{"formula": "Cs2NaAlBr5F", "sg": "I4mm, no. 107", "xc": "PBEsol", "remark": "doubtful: the cell and its end members may not have kept one structure", "mixing enthalpy with respect to Fm-3m Cs2NaAlF6 and Fm-3m Cs2NaAlBr6 [meV atom⁻¹]": 4.712}
{"formula": "Cs2NaAlBr3F3", "sg": "Fmm2, no. 42", "xc": "r2SCAN", "remark": "doubtful: the cell and its end members may not have kept one structure", "mixing enthalpy with respect to Fm-3m Cs2NaAlF6 and Fm-3m Cs2NaAlBr6 [meV atom⁻¹]": 37.72}